Computed values

## Ca3Pd4Sn2(010) surface in C2/m, 4.5 Å thick film
r2SCAN+SOC results
theoretical electronic band gap: 0.00 eV

## C3NH5Br in P-1, sheet, 1 layer
HSE06+D3 results
theoretical electronic band gap: 4.99 eV

## BaMg2Ge2, (100)-oriented slab, about 9 Å thick, with zinc in place of the outermost magnesium
HSE06 hybrid DFT results
theoretical electronic band gap: 0.00 eV

## MgMo4Ir5 in P4/mmm
HSE06 hybrid DFT results
theoretical electronic band gap: 0.00 eV